DFT results

HSE06 run on monoclinic CuPa2S6Tl2 (C2/m, monoclinic) finished: calculated Eg = 0.99 eV
HSE06 run on monoclinic Na3ScSe6Tm2 (C2/m, monoclinic) (remark: 4f levels left out) finished: calculated Eg = 2.53 eV
HSE06 run on monoclinic AuKNaP (P2_1/m, monoclinic) finished: calculated Eg = 1.14 eV
HSE06 run on Ba2CdP2 (Cmc21) finished: calculated Eg = 1.40 eV
HSE06 run on CoMnP4O12 (C2/c) finished: calculated Eg = 4.82 eV
HSE06 run on triclinic AsO3Sr (P1, triclinic) finished: calculated Eg = 4.80 eV
GW (G0W0 from r2SCAN) run on CuAu-ordered Ga2AsP (P-4m2) finished: calculated Eg = 2.04 eV; vs experiment: GaP0.5As0.5 (alloy, F-43m): band gap 2.05 eV
HSE06 run on orthorhombic Sc2SrTe4 (Cmcm, orthorhombic) finished: calculated Eg = 0.72 eV
HSE06 run on CuGaCr4Te8 (F-43m) finished: calculated Eg = 0.00 eV
HSE06 run on SrHgSiS4 (Ama2) finished: calculated Eg = 2.94 eV
HSE06 run on orthorhombic InS5Sr2Ti (Cmc2_1, orthorhombic) finished: calculated Eg = 2.41 eV
r2SCAN run on α-lithium orthoborate finished: calculated Eg = 6.13 eV
HSE06 run on trigonal KMoO6Te (P-31c, trigonal) finished: calculated Eg = 1.80 eV
HSE06 run on triclinic C6H3KN8O9 (P-1, triclinic) finished: calculated Eg = 3.06 eV
HSE06 run on triclinic C14H12O8S (P-1, triclinic) finished: calculated Eg = 4.25 eV
r2SCAN+rVV10 run on monoclinic As4Ba3Ga2 (C2/c, monoclinic) finished: calculated Eg = 1.14 eV